First-principles data

SiCH3 + H → CH4 + Si, all adsorbed, on Si-terminated HfSi(210) (axes b < c < a) / rev-vdW-DF2 (remark: a lower path, on which other bonds change too, may exist) / C-Si distance in the transition state (breaking bond): 2.16 Å / C-H distance in the transition state (forming bond): 1.50 Å / magnitude of the transition state's imaginary frequency (rigid slab): 1167 cm-1 / net Bader charge on the adsorbate in the transition state: -0.40 e / zero-point correction to the forward barrier: -0.05 eV
fluorinated rutile GeO2(110), with 5.6 terminal F and 5.6 bridging F per nm², recoil ejection of Ge from the surface, kick along the outward normal to the Ge atom, which has 4 Ge-O and 2 Ge-F bonds to the surface and lies 1.96 Å below the highest atom, 1.07 nm² cell at 0 K, one trajectory after a recoil of 17.16 eV, the departing fragment being the kicked atoms with any ligands that hung on them, less any that have broken away / r2SCAN molecular dynamics / kinetic energy of the departing fragment along the normal (at 94.39 fs): 3.61 eV / kinetic energy of the departing fragment along the normal (at 111.81 fs): 3.02 eV / kinetic energy of the departing fragment along the normal (at 129.59 fs): 1.27 eV
MgO (Fm-3m), F on O's site next to a vacancy of Mg, charge +1, spin 1, about Cs symmetry, nucleus: O with 6 Mg at 2.06 to 2.14 Å, 2.94 Å from the atom with the most spin, mean of 3 alike / HSE06 (remark: HSE06, which gave the structure, may spread the hole too far) / net p spin on the atom (in its PAW sphere): 0.026 electrons
clean α-Al2O3(1-102) surface, Cl atom (bonded to Al of the surface; accepting an H bond from O) of reacted HCl (split into Cl (on Al) and H (on O)), coverage 0.82 per nm² / r2SCAN ΔSCF on r2SCAN+rVV10 geometries (remark: not checked against measurements; other products may be lower) / core-level Cl 2p3/2 binding-energy shift (relative to Cl bonded to H in gaseous HCl): -3.78 eV / initial-state part of the Cl 2p3/2 shift (relative to Cl bonded to H in gaseous HCl): -1.73 eV / final-state (screening) part of the Cl 2p3/2 shift (relative to Cl bonded to H in gaseous HCl): -2.05 eV
Ru(CO)4 adsorbed on Ru(0001) precovered with 7.9 NH per nm², 1.02 nm² cell / r2SCAN+rVV10//rev-vdW-DF2 (remark: the same calculation in rev-vdW-DF2 missed its lab check on clean surfaces; a ligand is bound by another atom than usual; the layer rearranges into a higher form than its reference, and a lower one may exist; an adsorbed state may be short-lived; it may split as it lands) / change in adsorption energy from the clean surface (positive if weaker): 0.54 eV
SiHMe3 adsorbed on hydroxylated wurtzite ZnO(10-10), with 3.0 terminal OH, 3.0 bridging OH and 3.0 H2O per nm², coverage 0.75 per nm², intact / r2SCAN+rVV10 / net Bader charge on the adsorbate: 0.02 e / vacuum level shift on adsorption: -0.18 eV
monoclinic Al7BN8 (#8), Sc incorporated on the Al sublattice, an ordered alloy, on the 4b site with 4 N neighbours at a mean 1.90 Å, with the pure elements as reservoirs / r2SCAN with HSE06 band edges (remark: not checked against measurements) / formation energy with Fermi level in mid gap: 0.13 eV / most stable charge with Fermi level in mid gap: 0.00 e
Cl at an interstitial site in a-Ga2O3, mean over sites / HISS (remark: a learned potential made the glass; not checked against measurements; a lower hop is often missed; one hop doesn't show how mobile it is) / lowest single-hop barrier (charge -1, Cl moves to another place): 1.96 eV
tetragonal (P42/nmc) ZrO2 with Ga on 6.25% of the cation sites and compensating vacancies on 1.56% of the O sites, clamped to the polar phase's (001) plane at -3% biaxial strain, in its own lowest orientation, one quasi-random Zr30Ga2O63 cell / r2SCAN+rVV10 / mean in-plane stress (positive if tensile): -7.8 GPa
amorphous HfAl2O5 network, one Ne atom, at one cell's bottleneck, in a ring of 4 Al, 1 Hf and 5 O atoms, centred 1.87 Å from the nearest atom of the undisturbed glass, closest contact Ne to O 2.19 Å / PBE0-D3(BJ) on r2SCAN+rVV10 geometries (remark: not checked against measurements; a learned potential made the glass; the top is approximate, as no saddle converged) / barrier to permeation (highest point of the easiest path through the glass, relative to the free gas): 1.97 eV / barrier to diffusion (highest point of the easiest path through the glass, relative to the lowest site): 1.20 eV
layered hexagonal Zn0.67Mg0.33O, held flat, with In substituted on 8.33% of cation sites and 4.17% of cation sites left vacant for charge compensation, stress-free, one quasi-random Zn26Mg16In4O48 cell / LDA (remark: the same calculation in HSE06 missed its lab check) / calculated band gap (counting any defect levels): 1.25 eV
amorphous Y2Si2O7, reaction Si-O + HF → Si-F + H-O of one molecule with one Si-O bond, at one 1.64 Å bond picked as typical, with the attacked Si bonded to 4 O, and the leaving O to 2 Si at an angle of 134° to the bond, at the transition state / r2SCAN+rVV10 (remark: a learned potential made the glass; other bonds change too; leaves out any barrier to the bond's final parting) / Bader charge of the attacked Si: 3.19 e / Bader charge of the leaving O: -1.58 e / Bader charge of the molecule's F: -0.82 e / Bader charge of the transferred H: 0.71 e
wurtzite GaN (P63mc), Fe on Ga's site next to P on N's site, charge +1, spin 2, about C3v symmetry, nucleus: N with 1 Fe at 1.91 Å and 3 Ga at 1.96 to 1.98 Å, 1.91 Å from the atom with the most spin, mean of 3 alike / HSE06 (remark: may be spin-contaminated) / isotropic ¹⁴N hyperfine coupling a: 3.95 MHz / axial ¹⁴N hyperfine coupling b (A∥ = a + 2b): 0.84 MHz / quadrupole coupling eQVzz/h of ¹⁴N: 0.65 MHz / field-gradient asymmetry η: 0.75 / net spin on the atom (in its Voronoi cell): 0.128 electrons / net s spin on the atom (in its PAW sphere): 0.006 electrons
tetragonal Ta (#136), interstitial H, another low site, H next to 4 Ta, 1.93 Å from the nearest ideal Ta site / r2SCAN (remark: rough, from a coarse k-mesh) / relaxation volume: 2.0 Å³
Mo (#229), ordered alloy with yttrium at a site fraction x = 1/16 on the molybdenum sublattice, neutral Mo15Y cell of symmetry Pm-3m, in tension along [100], other stresses relaxed / r2SCAN / true tensile stress (at 1% tensile strain): 3.54 GPa / true tensile stress (at 2.5% tensile strain): 8.44 GPa / true tensile stress (at 5% tensile strain): 15.4 GPa / true tensile stress (at 7.5% tensile strain): 20.8 GPa / true tensile stress (at 10% tensile strain): 24.6 GPa / true tensile stress (at 12.5% tensile strain): 25.5 GPa
amorphous In-Zn mixed oxide with a molar In-to-Zn ratio of 1:2, O atom (neighbours Zn at 1.83 Å (which has 3 O), Zn at 2.07 Å (4 O), Zn at 2.08 Å (4 O), Zn at 2.09 Å (4 O); 2.38 Å from the defect) at an O vacancy (charge +2; the missing O was bonded to 1 In and 3 Zn; nearest metals Zn at 2.1 Å, Zn at 2.3 Å, In at 2.6 Å, Zn at 2.9 Å and Zn at 2.9 Å), 1 eV broadening, energy scale calibrated to ZnO's measured peak / r2SCAN with half a core hole (remark: such values missed their lab check; a learned potential made the glass) / onset of the O K-edge absorption (where the cross-section reaches 0.25 Mb): 531.32 eV / centroid of the O K-edge absorption (over 528 to 548 eV): 538.52 eV / peak energy of the O K-edge absorption (1st of 3 peaks): 534.5 eV / peak energy of the O K-edge absorption (2nd of 3 peaks): 537.6 eV / peak energy of the O K-edge absorption (3rd of 3 peaks): 543.3 eV